Calculated properties

With r2SCAN, we obtain for a Fe interstitial defect (Feᵢ) in ceria (ceric oxide) (Fm3̄m, No. 225) a QTAIM charge of the Fe atom with the defect in the +5 charge state of 1.83 e, a QTAIM charge of the Fe atom with the defect in the +3 charge state of 1.46 e, a QTAIM charge of the Fe atom with the defect in the +2 charge state of 1.37 e and a QTAIM charge of the Fe atom with the defect in the +1 charge state of 1.11 e.
Calculations on Fe on Bi's site in rhombohedral Bi2Se3 (R-3m) with r2SCAN+rVV10 yield a QTAIM charge of the Fe atom with the defect in the 0 charge state of 1.16 e and a QTAIM charge of the Fe atom with the defect in the -1 charge state of 1.01 e.
Calculations on a Fe interstitial defect (Feᵢ) in B-diniobium pentoxide with r2SCAN yield a QTAIM charge of the Fe atom with the defect in the +5 charge state of 1.98 e, a QTAIM charge of the Fe atom with the defect in the +3 charge state of 1.85 e, a QTAIM charge of the Fe atom with the defect in the +2 charge state of 1.56 e, a QTAIM charge of the Fe atom with the defect in the +1 charge state of 1.38 e and a QTAIM charge of the Fe atom with the defect in the 0 charge state of 1.28 e.